We ran DFT-LDA on ordered Hg₀.₅Zn₀.₅S₀.₅Se₀.₅ (R3m) (+2% biaxial strain in the (0001) plane) (remark: without LO-TO splitting) and found that its highest-frequency Γ mode without LO–TO splitting is 274 cm-1.

We ran DFT (PBEsol) on a free-standing 2D crystal of FeNiPBr (+1.6% uniaxial strain in its plane, at right angles to a shortest lattice vector, other dimensions held) (remark: without LO-TO splitting) and found that its highest-frequency Γ mode without LO–TO splitting is 429 cm-1.